| Crystal | Symmetry | Case | Functional | Remark | Result |
|---|---|---|---|---|---|
| the reaction CH2CCH* + O* → CHCCH* + OH* on Ir(100) | - | - | r2SCAN+rVV10//rev-vdW-DF2 | not checked against measurements | ΔE_rxn (species adsorbed separately) 0.23 eV |
| CoO (bulk) | Fm-3m | etch reaction CoO(s) + 2 CH3COOH(g) → Co(CH3COO)2(g) + H2O(g) | HSE06-D3(BJ)//r2SCAN+rVV10 | only r2SCAN+rVV10 has a lab check's verdict; another spin state is close in energy | ΔE_rxn per atom removed (overall reaction) 0.89 eV |
| cyclo[CCCCHCH] on the Al-terminated (110) surface of D0₂₃ ZrAl3 | - | - | rev-vdW-DF2 | - | net Bader charge of the adsorbate -2.98 e; work function change upon adsorption at one adsorbate per 1.47 nm² -0.11 eV; top harmonic vibrational frequency of the adsorbed species 3102 1/cm |
| 4H-silicon carbide | - | pair made of an aluminum atom occupying a silicon lattice site and a silicon vacancy, on a hexagonal Si lattice site and a quasi-cubic Si lattice site, respectively, total spin moment 2 μB in the -1 charge state and 3 μB in the -2 charge state | HISS | the same atoms are lower as another defect; the spin is unsure; may be a broken-symmetry spin state; the pair isn't bound at some charges; such values missed their lab check | reorganisation energy λ for q = -1, starting at the q = -2 equilibrium geometry 0.26 eV; S (q = -1, from the q = -2 geometry) 3.8; ħΩ (charge -1, -1/-2 configuration coordinate) 56 meV; reorganisation energy λ for q = -2, starting at the q = -1 equilibrium geometry 0.26 eV; S (q = -2, from the q = -1 geometry) 3.8; ħΩ (charge -2, -1/-2 configuration coordinate) 56 meV |
| Zr(NEtMe)4 adsorbed on Ge(100)-(2×1), with one H on each dimer atom | - | molecularly adsorbed at 0.39 per nm² | r2SCAN+rVV10 | - | shortest adsorbate-surface Zr(ads)···H(surf) contact (non-bonded) 3.24 angstrom; largest Δr(Zr–N) upon adsorption 0.013 angstrom |
| MgSe4Zn3 | P-43m | boron atom occupying a zinc lattice site, alloy with an ordered atomic arrangement | DFT-HSE06 | this method missed its lab check | highest thermodynamically stable charge state 1 e; lowest stable charge state 0.00 e |
| amorphous In-Zn mixed oxide with a molar In-to-Zn ratio of 2:1 | - | O atom (bonded to 3 In; 3.75 Å from the defect) at two interstitial H from a split H2 (charge 0; as one H on metal and a hydroxyl; the metals nearest to either H are Zn at 1.6 Å, Zn at 1.7 Å, In at 2.6 Å, Zn at 2.6 Å and In at 2.6 Å) | DFT-r2SCAN | such values missed their lab check; a learned potential made the glass | oxygen-17 quadrupolar coupling C_Q 2.44 MHz; EFG asymmetry parameter η 0.34 |
| amorphous Al2O3 with 7.2 OH per nm² | - | C atom (bonded to 3 H and N; one of 8 alike) of intact adsorbed Zr(NMe2)4, coverage 0.45 per nm² | HSE06 ΔSCF on r2SCAN+rVV10 geometries | not checked against measurements; one small patch, and a learned potential made the glass; the surface is metastable, as it has a lower form; at best metastable, as a reacted form is lower | C 1s core-level binding-energy shift relative to C bonded to 3 H and N in gaseous Zr(NMe2)4, averaged over 8 such atoms -0.40 eV |
| ferroelectric Pca2_1 Hf0.5Zr0.5O2(001) film sandwiched between Ti-terminated TiN(111) electrodes under short-circuit conditions | - | ordered-alloy film of 8 cation layers, rocksalt TiN strained to the film lattice, monodomain with sharp interfaces, P relative to cubic fluorite, 1/6 O added per outermost cation at the top interface, P directed toward the top electrode | TASK on r2SCAN+rVV10 geometries | not checked against measurements; sensitive to spin | through-thickness electric field in the film (positive along P, negative against it) -1.6 MV/cm |
| wurtzite GaN | P63mc | Fe on Ga's site next to S on N's site, charge +1, spin 5/2, about C3v symmetry, nucleus: Ga with 3 N at 1.91 Å and 1 S at 2.26 Å, 3.75 Å from the atom with the most spin, mean of 3 alike | PBEsol on HSE06 geometries | - | ⁶⁹Ga quadrupolar coupling constant CQ 40.1 MHz; Voronoi atomic spin population ρ 0.010 electrons |
| Co(iPr-dad)2 adsorbed on Co/Si-terminated CoSi(100) precovered with 5.1 Cl per nm² | - | 1.56 nm² cell, iPr-dad: 1,4-diisopropyl-1,4-diazabutadiene | rev-vdW-DF2 | - | net Bader charge of the adsorbate 0.93 e; work function change upon adsorption, ΔΦ -1.93 eV; top harmonic vibrational frequency of the adsorbed species 3103 1/cm |
| rutile germania | P4_2/mnm | pair made of a nitrogen atom occupying an oxygen lattice site and an oxygen vacancy, charge +1, nearly C2v symmetry, local vibrational mode: the only one | HSE06 at r2SCAN's lattice | its lab check passed, but had no case like this | harmonic frequency 949 1/cm |
| HfZrO4 (HZO) | P-1 | lead atom occupying a zirconium lattice site, alloy with an ordered atomic arrangement | DFT-HSE06 | - | shortest Pb–O separation, defect charge 0 2.10 angstrom; off-center distance of the Pb dopant, charge state 0 0.04 angstrom; shortest Pb–O separation, defect charge -2 2.25 angstrom; off-center distance of the Pb dopant, charge state -2 0.11 angstrom |
| •Ga≡N3 defect near the interface of SiO2 on polar-face GaN | - | 0.7 Å into the GaN from interface 1, the Ga face, (0001), of GaN against SiO2, total charge 0, reaction: among the atoms of Ga-H + NH3, a step that breaks Ga-H and N-H and forms Ga-N and H-H | DFT-r2SCAN | one path at one site in one model; not checked against measurements | E(initial) w.r.t. isolated passivated site (q = 0) + gas-phase NH3 -1.57 eV; EFS relative to isolated neutral passivated site + NH3(g) -0.35 eV |
| gaseous ZnEt(OtBu) | - | name: (tert-butoxo)(ethyl)zinc | G0W0@ωB97X-D3(BJ)//ωB97X-D3(BJ) | not checked against measurements | binding energy of the occupied level numbered 2 from the HOMO, degenerate sets counted once 9.5 eV; binding energy of the occupied level numbered 3 from the HOMO, degenerate sets counted once 10.4 eV; binding energy of the occupied level numbered 4 from the HOMO, degenerate sets counted once 12.2 eV; binding energy of the occupied level numbered 5 from the HOMO, degenerate sets counted once 12.5 eV; binding energy of the occupied level numbered 6 from the HOMO, degenerate sets counted once 12.7 eV; binding energy of the occupied level numbered 7 from the HOMO, degenerate sets counted once 13.0 eV |
| amorphous indium gallium zinc oxide with an atomic ratio of In:Ga:Zn = 3:1:2 | - | In atom (bonded to 6 O; 3.83 Å from the defect) at an O vacancy holding one H (charge -1; as H on metal; the missing O was bonded to 1 In and 2 Zn; nearest metals Zn at 1.8 Å, In at 1.9 Å, Zn at 1.9 Å, In at 3.1 Å and Ga at 3.5 Å) | HSE06 on r2SCAN geometries | such values missed their lab check, which had only other elements; a learned potential made the glass; it may ionize in a larger cell; metals trap two of the electrons, and in HSE06 such forms are almost never as stable as charge +1 | ¹¹⁵In quadrupolar coupling constant C_Q -210 MHz |
| bare rutile TiO2(110) | - | C atom (in C6H14N; bonded to H, N and 2 C; one of 2 alike) of the adsorbed product of the step SiH3(NiPr2) → SiH3* + NiPr2*, coverage 0.87 per nm² | PBEsol ΔSCF on r2SCAN+rVV10 geometries | not checked against measurements; the product may have lower forms | core-level C 1s binding-energy shift (relative to C bonded to H, N and 2 C in gaseous SiH3(NiPr2)) -0.21 eV |
| reaction Ru(EtCp)(dmpd)* → Ru(EtCp)* + dmpd* on Ru(0001) precovered with 7.5 NH per nm² | - | 1.59 nm² cell, dmpd: 2,4-dimethylpentadienyl | rev-vdW-DF2 | this method missed its lab check on clean surfaces' barriers; the layer has a lower arrangement that the search missed; DFT didn't follow the whole path; it binds differently on the clean surface; the clean surface's value is doubtful | difference in gas-referenced transition-state energy between the covered and clean surfaces (covered − clean) 1.74 eV |
| amorphous SiO2 with 4.1 OH per nm² | - | band of the antisymmetric C-H stretch of CH3 bonded to O (6 modes per cell) at the reacting site before the step O-H* + O-Hf(OMe)3* → (O)2Hf(OMe)2* + MeOH (earlier: Hf(OMe)4 monomer binds at O-H and loses OMe as MeOH), 1.5 nm² cell | r2SCAN+rVV10 | not checked against measurements; one small patch, and a learned potential made the glass | IR band intensity per simulation cell (electric field along the surface normal) 28 km/mol |
| O-vacancy defect near the SiO2/Si(001) interface, structure 3 | - | 5.7 Å into the amorphous SiO2 from interface 1, total charge 0, reaction: Si-Si + NH3 → Si-NH2 + H-Si | RPBE | one path at one site in one model; an end point may not be fully relaxed; may include a change elsewhere in the stack; the path dips below its start; not checked against measurements | initial-state energy relative to the isolated neutral site and gas-phase NH3 0.20 eV |
| interstitial In near the interface of amorphous Al2O3 on amorphous InGa3Zn2O8 | - | 4.9 Å into the amorphous Al2O3 from interface 2, bonded to 5 O at charge +3, bonded to 2 O at charge +1, Fermi level at the VBM of amorphous InGa3Zn2O8, against tetragonal In | HISS | one site in one model; includes a wider rearrangement of the stack; the defect moves or rebonds away from this site; a hybrid's energy for a metal is a doubtful reference; not checked against measurements | defect formation energy in charge state +3 -9.45 eV; defect formation energy in charge state +2 -5.57 eV; defect formation energy in charge state +1 -1.93 eV |
| adsorbed CHCCHCHCHC on N/Ti-terminated TiN(100) | - | - | rev-vdW-DF2 | this method missed its lab check | E_f (vs. CH4(g), H2(g)) 9.22 eV |
| monoclinic hafnia | P2_1/c | pair made of a lanthanum atom occupying a hafnium lattice site and a lanthanum atom occupying a hafnium lattice site, charge -1, spin 1/2, about C1 symmetry, nucleus: O with 3 Hf at 2.05 to 2.17 Å, 2.8 Å from the atom with the most spin | PBEsol on HSE06 geometries | this charge is never the stable one | isotropic ¹⁷O hyperfine constant A_iso -5.80 MHz; anisotropic ¹⁷O hyperfine coupling constant b (A∥ = a + 2b) -7.94 MHz; e²qQ/h for ¹⁷O 1.10 MHz; Voronoi atomic spin population ρ 0.050 electrons |
| parallel bilayer of H-WTe2 on GaS in AbbA AbA stacking | - | stacking sequence read from the bottom up, capital letters denote anions, lattice-matched by strain | HSE06-D3(BJ) on r2SCAN+rVV10 geometries | not checked against measurements | potential step (top vacuum minus bottom vacuum) -22.3 mV |